Calculated properties

Within r2SCAN, the (0001) surface plane of Nb4InC2As (P-6m2) is found to have an adsorption energy E_ads of F at the r2SCAN level of -2.133 eV. Within r2SCAN, the (001) surface plane of Fe5Ir (Cmmm) is found to have an adsorption energy E_ads of F at the r2SCAN level of -1.489 eV. The (010) surface of SmFe6Ga6 (Immm) was studied in r2SCAN, where its adsorption energy E_ads of F at the r2SCAN level equals -1.694 eV. Within r2SCAN, the (100) surface plane of Ni2TiO4 (Fd-3m) is found to have an adsorption energy E_ads of F at the r2SCAN level of -0.116 eV.